Compound & Symmetry & System & Method & Remark & Static dielectric constant κ \\
\hline
MgSbSe$_2$I & C2/m & uniaxial [100] strain of +1.6%, laterally clamped & PBEsol & - & 28.0 \\
B$_4$CO$_4$ & I$\bar{4}$ & - & PBEsol & - & 7.3 \\
LaSb$_2$O$_4$Cl & P4/mmm & - & PBEsol & - & 70.7 \\
RbCsH$_2$ & R3m & - & PBEsol & - & 8.1 \\
BaSiF$_6$ & Fm$\bar{3}$m & - & r2SCAN & - & 4.4 \\
LuSb2O4Cl & P4/mmm & +1.6% biaxial strain in the (100) plane & r2SCAN & - & 43.3 \\
Sr$_5$BaSi$_2$O$_{10}$ & Fmm2 & -1.2% (001) biaxial strain & r2SCAN & - & 19.9 \\
Al$_3$AgAs$_2$Te$_2$ & P$\bar{4}$m2 & - & PBEsol+D3(BJ) & doubtful & 11.2 \\